Calculated properties

WMoSe2Te2 [P3m1] | rVV10 | atomic volume: 23.9 Å^3/atom
ZrSSe, sheet | PET-MAD-S 1.6 (machine-learned potential) | average in-plane Young's modulus of the sheet: 70.09 N/m